{"compound": "calcium silver copper nitride Ca4AgCuN2", "space_group": "Amm2", "system": "(010) slab, slab thickness = 8.8 Å", "method": "PET-OMAD-S (machine-learned potential)", "surface energy σ [J/m^2]": 0.97}
{"compound": "dysprosium platinum antimonide DyPtSb", "space_group": "F-43m", "method": "DFT (PBEsol)", "volume [Å³/atom]": 23.3}
{"compound": "zinc titanium oxide ZnTiO3", "space_group": "P-1", "system": "(110) slab, slab thickness = 11.7 Å", "method": "DFT (PBEsol)", "surface energy σ [J/m^2]": 0.98}
{"compound": "ordered Zn0.5Hg0.5Te0.125S0.125Se0.75", "space_group": "Pm", "method": "r2SCAN meta-GGA", "heat of formation [eV atom⁻¹]": -0.49}